Simulation summary

- gas-phase protolysis MgCp2 + CH3OH → Mg(CH3O)Cp + CpH: ωB97M-V//ωB97X-D3(BJ) heat of reaction ΔH at 298 K 37.8 kJ/mol, ΔrG(100 °C, 1 bar) 27.4 kJ/mol, ΔrG(200 °C, 1 bar) 25.3 kJ/mol, ΔrG(300 °C, 1 bar) 23.4 kJ/mol, ΔrG(400 °C, 1 bar) 21.6 kJ/mol
- Cu-for-Al substitution at the Al₃Sc(111)‖3C-SiC(111) (Si-terminated) coincidence interface, substituting on the most compressed Al site, one solute atom per 1.16 nm², matched at 4:13 surface cells, rotated by 13.9°, SiC strained by 4.1% and 4.1%: DFT (r2SCAN) (remark: not checked against measurements; an idealized interface, with no sites tried inside the SiC) solute segregation energy, referenced to a substitutional site in bulk Al₃Sc (negative values favour segregation) 0.21 eV
- free sheet of graphene, one impact of a neutral 5 eV Cl atom, incident along the normal, aimed at a point 0.1 Å from the highest C atom, on a line that passes 0.10 Å from C at the top and 1.36 Å from C at the top, slab at 0 K, depths below the host's highest atom, negative above it: r²SCAN molecular dynamics (remark: one trajectory, not a mean) increase in potential energy at t = 1.3 fs -1.10 eV, increase in potential energy at t = 12.2 fs -1.15 eV, increase in potential energy at t = 23.1 fs -0.47 eV, increase in potential energy at t = 36.7 fs 2.91 eV, increase in potential energy at t = 38.6 fs 2.93 eV, increase in potential energy at t = 78.2 fs 1.13 eV
- cubic purple plague (AuAl₂) [#225], vacancy-mediated migration of vanadium, on Al's site, paired with a vacancy of Al, rich limits set by the pure elements or spontaneous vacancies, ignoring other compounds: DFT (r2SCAN) (remark: this method missed its lab check; diffusion in real samples may be far faster) Ea for diffusion, equilibrium cv, Au-rich 2.01 eV, Ea for diffusion, equilibrium cv, Al-rich 2.74 eV
- zinc oxide (ZnO), Ag(Zn)-V(Zn) associate, charge -1, atom: O with 3 Zn at 1.88 to 1.89 Å, 2.2 Å from the defect: HSE06 ΔSCF on r²SCAN geometries (remark: such values missed their lab check) O 1s BE shift vs. pristine crystal -1.55 eV
- C-type dysprosium sesquioxide, Au at the Dy position, on the 24d site with 6 O neighbours at a mean 2.28 Å: hybrid DFT (HSE06) (remark: a charge may not be stable; a further charge may be stable) lowest value of q among the stable charge states -4 e
- unmodified silver (111), ordered monolayer of the phosphonic acid C11H23O3P (R-PO(OH)2 → RPO3H* + ½ H2, R = undec-10-enyl), 4.63 molecules per nm², 1 per cell: r²SCAN+rVV10 on rev-vdW-DF2 geometries (remark: not checked against measurements) ΔE_rxn per molecule (vs uncoated surface + gas, negative if favourable) -2.19 eV, work function of the unfunctionalized surface 4.53 eV
- zinc-blende boron arsenide, Taᵢ diffusion, path: the lowest for long-range travel, charge +1: DFT (r2SCAN) (remark: a rival form or path lies close; not checked against measurements) energy barrier to migration with the cell volume changed hydrostatically by -1.5% 3.113 eV, energy barrier to migration with the cell volume changed hydrostatically by +1.5% 3.002 eV, diffusion barrier with -2% equibiaxial strain applied in the (001) plane (most favourable orientation) 2.757 eV, diffusion barrier with +2% equibiaxial strain applied in the (001) plane (most favourable orientation) 2.634 eV, Em under [110] uniaxial stress at -1% strain (most favourable orientation) 3.058 eV, Em under [110] uniaxial stress at +1% strain (most favourable orientation) 3.014 eV
- single Pd adatom at a step running parallel to the close-packed rows of Pd(100): transition-state theory on r²SCAN+rVV10 with PBEsol's prefactor (remark: this method missed its lab check on barriers; the slab's magnetism may be an artefact) terrace diffusion hop rate per path at 25 °C 0.068 s⁻¹, terrace diffusion hop rate per path at 100 °C 37 s⁻¹, terrace diffusion hop rate per path at 250 °C 49000 s⁻¹, terrace diffusion hop rate per path at 400 °C 2.6e+06 s⁻¹
- bare (111) slab of bixbyite-phase In₂O₃, N atom (bonded to 2 C and Hf) of intact adsorbed HfCp(NMe2)3, coverage 0.56 per nm²: r²SCAN ΔSCF on r²SCAN+rVV10 geometries (remark: its lab check passed, but had no case like this; at best metastable, as a reacted form is lower) N 1s BE (vs. E_vac of the adsorbate-free surface, one-point calibration to experiment) 402.78 eV
- single Ir impurity in carbon-doped silicon oxide (SiCOH) with 25% CH₂ bridging, charge +3, Fermi level at mid-gap, mean over cells' lowest sites: DD-PBE0 on r²SCAN geometries (remark: not checked against measurements; the glass is a bond-switching model) incorporation energy relative to an isolated Ir atom 4.92 eV
- H-covered Ge(001)-2×1, reaction GeCl2(g) + H* → GeHCl2* (insertion in a surface bond) at a surface Ge atom, 2.56 nm² cell: r²SCAN+rVV10 transition-state interatomic distance of the Ge–Ge bond made in the reaction 2.57 Å, d(Ge–H) at the TS (bond formed) 1.70 Å, d(Ge–H) at the TS (bond cleaved) 1.96 Å, lower bound on ν‡ (imaginary mode, absolute value) 238 cm-1
- the aqueous cleavage of the Si-N bond of SiCl(OH)2-NHSiH3 (a cluster model of nitride with leftover Cl) by F⁻ with NH4⁺, 3 further explicit waters, etchant at 1 mol/L, its parts already together, associative path: r²SCAN-D4/SMD//B3LYP-D4 (remark: this method missed its lab check) ΔG(INT3, adduct) vs. separated reactants at 25 °C 6.7 kJ/mol, ΔG‡ of TS4 (Si–N bond scission) measured from the separated reactants at 25 °C 15.7 kJ/mol, ΔG(separated reactants → product complex) at 25 °C -23.8 kJ/mol
- hexagonal tantalum nitride (TaN) [#189], phosphorus trapped by the tantalum vacancy, the lowest of the inequivalent Ta sites, P next to 3 N, including the vacancy's formation, P taken from PH3 with release of H2, removed Ta referred to the pure element: PBEsol on rescaled r²SCAN geometries (remark: not checked against measurements) solution energy E_sol excluding zero-point energy 3.71 eV, impurity solution energy after r2SCAN zero-point correction 3.54 eV
- single adatom of Co at a step of type A (square microfacet) on Ru(0001): transition-state theory on RPBE with PBEsol's prefactor (remark: the same calculation in r2SCAN+rVV10 missed its lab check on barriers) terrace diffusion hop rate per path at 25 °C 9.5e+07 s⁻¹, terrace diffusion hop rate per path at 100 °C 7.8e+08 s⁻¹, terrace diffusion hop rate per path at 250 °C 8.7e+09 s⁻¹, terrace diffusion hop rate per path at 400 °C 3.3e+10 s⁻¹
- wurtzite GaN with Mg on 16.7% of the cation sites and Sn on 16.7% of the cation sites, stress-free, one quasi-random Ga32Mg8Sn8N48 cell, uniform polarization reversal through the layered hexagonal structure: HSE06 on r²SCAN+rVV10 geometries (remark: not checked against measurements) energy barrier for polarization reversal 352.5 meV per formula unit
- tetragonal Nb₄N₃ [#139], Agᵢ center: DFT (r2SCAN) Bader charge on Ag -0.86 e, local magnetic moment on Ag 0 μB, V_rel 16.6 Å3, shortest Ag-Nb interatomic distance 2.44 Å, shortest Ag-N interatomic distance 3.08 Å
- the reaction CH4* → CH3* + H* on Al-terminated NiAl(100): RPBE//rev-vdW-DF2 reaction barrier measured from the adsorbed reactant 1.18 eV, transition-state energy relative to the gas-phase reactant 1.22 eV
- Al(Me-amd)Cl₂ surface species on Al/Ru-terminated RuAl(110), Me-amd: N,N'-dimethylacetamidinate: detailed balance with unit sticking on optB88-vdW//rev-vdW-DF2 (remark: the same calculation in rev-vdW-DF2 missed its lab check on binding energies) log₁₀ of the desorption rate coefficient in s⁻¹ at 200 °C -2.7, log₁₀ of the desorption rate coefficient in s⁻¹ at 300 °C 1.2, log₁₀ of the desorption rate coefficient in s⁻¹ at 400 °C 4.0
- the reactant complex of the gas-phase ligand exchange W(CH3)F5 + Al(CH3)3 → W(CH3)2F4 + Al(CH3)2F, singlet: PW6B95-D3(BJ)//ωB97X-D3(BJ) (remark: not checked against measurements) ΔH(298 K) relative to separated reactants -30.6 kJ/mol
- Ga-Zn-O in the amorphous phase (Ga:Zn at. ratio 2:1), Zn atom (bonded to 4 O; 2.69 Å from the defect) at interstitial H (charge -1; as a hydroxyl; nearest metals Ga at 2.4 Å, Zn at 2.7 Å, Ga at 2.8 Å, Ga at 3.0 Å and Ga at 3.0 Å): HSE06 on r²SCAN geometries (remark: such values missed their lab check; a learned potential made the glass; metals trap two of the electrons) C_Q (e²qQ/h) of ⁶⁷Zn 22.7 MHz
- interstitial C near the interface of nitrided SiO2 on the polar faces of 4H-SiC, 0.6 Å into the amorphous SiO2 from interface 2, the C face, (000-1), of 4H-SiC against nitrided SiO2, bonded to 2 C at charge +2, bonded to 1 C + 3 Si at charge -2: HISS (remark: one site in one model; includes a wider rearrangement of the stack; its rebonding leaves an atom further out short of a bond; the defect moves or rebonds away from this site; not converged with the cell's size; its depth differs with its charge; the same calculation in HSE06 missed its lab check) effective correlation energy U (negative for negative-U behavior), charge state +1 3.17 eV, effective correlation energy U (negative for negative-U behavior), charge state 0 2.61 eV, effective correlation energy U (negative for negative-U behavior), charge state -1 0.54 eV
- amorphous As₂Se₃ network, reaction As-As + HCl → As-Cl + H-As of one molecule with one As-As bond, at one 2.5 Å bond picked as typical, with the attacked As bonded to 2 Se and 1 As, and the leaving As to 2 Se and 1 As at angles of 89° and 101° to the bond: PBE0-D3(BJ) on r²SCAN+rVV10 geometries (remark: barely checked against measurements; a learned potential made the glass; probably about 0.2 eV too low, to judge by coupled cluster on molecules; the highest of 2 saddles) TS energy (relative to the isolated molecule and bare glass) 1.06 eV, barrier height from the molecule's lowest-energy configuration adjacent to the bond 1.03 eV
- o-hafnium oxide [#29], Mg(Hf) center, net spin 1 μB at charge +1 and 0 μB at charge 0, in a metastable form at charge 0: HSE06 + one-dimensional multiphonon theory (remark: the same atoms are lower as another defect; from an extrapolated curve; near or past the s-wave limit, so it only shows fast capture; such values missed their lab check badly, and real capture can be far faster) direct multiphonon-emission cross section for valence-band hole capture at 300 K, q = 0 2.3e-14 cm², direct multiphonon-emission cross section for valence-band hole capture at 150 K, q = 0 3.1e-14 cm², direct multiphonon-emission cross section for valence-band hole capture at 450 K, q = 0 1.9e-14 cm², direct multiphonon hole capture coefficient at 300 K for the defect in charge state 0 1.5e-07 cm³/s, Ea(σp) near 300 K, q = 0 before capture -0.01 eV
- InGaZnO₄:La (R3m) at a doping concentration of 7.7×10²⁰ cm⁻³ (6.25% of In replaced), crystal with Ga and Zn in separate layers, periodic array of neutral dopants, at the undoped r2SCAN lattice, no spin-orbit coupling: DFT (r2SCAN) (remark: not checked against measurements) number of mobile carriers per dopant in the bands of the host 0.00
- In-Ga-O in the amorphous phase (In:Ga at. ratio 1:5), Ga atom (neighbours O at 1.88, 1.91, 1.95, 1.98 and 2.03 Å; nearest metal In at 3.05 Å; 2.95 Å from the defect) at interstitial H (charge +1; as a hydroxyl; nearest metals Ga at 2.4 Å, Ga at 2.5 Å, Ga at 2.9 Å, In at 3.0 Å and Ga at 3.1 Å): HSE06 on r²SCAN geometries (remark: such values missed their lab check; a learned potential made the glass; includes a lasting rearrangement of the glass) gallium-71 quadrupolar coupling C_Q -17.0 MHz, η (EFG) 0.78
- InAl3As4 [P-43m], Na on In's site, an ordered alloy, with the pure elements as reservoirs: hybrid DFT (HSE06) (remark: not checked against measurements) formation energy (EF = Eg/2) 1.85 eV, favoured charge state with the Fermi energy at the middle of the band gap -2 e, formation energy at the VBM for charge state 0 2.58 eV, formation energy at the VBM for charge state -2 4.00 eV
- gaseous SbMe2(OSiMe3), name: dimethyl(trimethylsiloxo)antimony: binary-encounter-Bethe (BEB) theory on Hartree-Fock orbitals with an ωB97M-V threshold (remark: not checked against measurements) electron kinetic energy at the ionisation cross-section peak (E_peak) 72 eV
- shorted FeCAP made of (001)-oriented Pca21 Hf₀.₅Zr₀.₅O₂ and (111)-oriented, titanium-terminated TiN electrodes, 8 cation planes thick, ordered alloy, rock-salt TiN strained to fit the film, single domain, polarization counted from cubic fluorite, with Ge in place of all the outermost cations at its top interface, polarized toward the top interface, planes counted from the interface that the polarization points away from: r²SCAN+rVV10 (remark: not checked against measurements; an interface reacted) local density of states at the Fermi energy in cation plane 1 0.18 per eV per cation, local density of states at the Fermi energy in cation plane 2 0.0088 per eV per cation, local density of states at the Fermi energy in cation plane 3 0.00092 per eV per cation, local density of states at the Fermi energy in cation plane 4 7.3e-05 per eV per cation, local density of states at the Fermi energy in cation plane 5 5e-05 per eV per cation, local density of states at the Fermi energy in cation plane 6 0.00048 per eV per cation
- p(2×2) asymmetric-dimer phase of bare Si(100), band of the antisymmetric C-H stretch of CH3 bonded to N (the higher in wavenumber of 2 such; 9 modes per cell) at the reacting site after the step HfCp(NMe2)3 → Hf(C5H5)(NMe2)2* + NMe2*, 1.2 nm² cell: rev-vdW-DF2 (remark: the product may have lower forms) mean length of the bonds involved in the stretch 1.104 Å
- reaction Rh(acac)3* → Rh(acac)2* + acac* on Al/Rh-terminated RhAl(110), acac: acetylacetonate: r²SCAN+rVV10//rev-vdW-DF2 (remark: the same calculation in rev-vdW-DF2 missed its lab check; the barrier may be far too high, as the path may not begin at the reactant's lowest pose; DFT didn't follow the whole path) reaction barrier measured from the adsorbed reactant 1.18 eV
- ordered Hf₀.₅Zr₀.₅O₂ [#7], N(O)-Y(Zr) associate, polar orthorhombic phase, Hf and Zr in alternate (001) planes, charge 0, on the O site with 2 Hf at 2.04 to 2.13 Å and 1 Zr at 2.17 Å: DFT (r2SCAN) (remark: such values missed their lab check) initial-state O 1s BE shift vs. pristine bulk (one atom at 2.3 Å from the defect center, lower-valued of 2 distinct environments there) -0.37 eV, initial-state chemical shift of the oxygen 1s binding energy, referenced to the perfect lattice, for the atom with the higher value of 2 distinct kinds lying 2.3 Å from the centre of the defect -0.09 eV, initial-state chemical shift of the oxygen 1s binding energy for one atom 2.4 Å from the centre of the defect, referenced to the perfect lattice 1.86 eV, initial-state chemical shift of the oxygen 1s binding energy for one atom 2.5 Å from the centre of the defect, referenced to the perfect lattice -0.44 eV, initial-state chemical shift of the oxygen 1s binding energy for one atom 2.6 Å from the centre of the defect, referenced to the perfect lattice -0.29 eV, initial-state chemical shift of the oxygen 1s binding energy for one atom 2.7 Å from the centre of the defect, referenced to the perfect lattice 0.22 eV